Calculated properties

Calculations on Pa3Co3Sb4 [I-43d] (element: Sb) with r2SCAN+rVV10, harmonic yield a r2SCAN+vdW rms vibrational amplitude of Sb per Cartesian direction at 298 K of 0.067 angstrom.